Q: What does HSE06 on r²SCAN+rVV10 geometries give for a substrate-free HfO₂ film 6 cation layers thick, cut parallel to the (010) plane of the monoclinic P21/c crystal (both in-plane lattice parameters strained by +3%, bare faces) (remark: not checked against measurements)?
A: The specific surface energy (mean of both faces, relative to the equally strained crystal) is 1.65 J/m^2, the total energy minus that of the strain-free bulk P21/c structure is 521.2 meV per cation, the ΔE_bulk of the parent crystal at the same strain vs. the strain-free m-phase (P21/c) is 40.5 meV per cation and the absolute vacuum-level difference between the two surfaces is 0.00 eV.

Q: What does one-shot HSE06 on r²SCAN+rVV10 orbitals and geometries give for an isolated slab with 6 metal-atom layers built from bulk ferroelectric Pca21 ZrO₂ in the (001) orientation (polar c axis, 1 O²⁻ moved from the negative face to the positive face per 1×2 surface supercell of 53 Å²) (remark: not checked against measurements)?
A: The specific surface energy (mean of both faces) is 1.75 J/m^2, the total energy relative to the bulk m-phase (P21/c) is 547.7 meV per cation and the bulk energy of the parent phase with respect to monoclinic P21/c bulk is 62.4 meV per cation.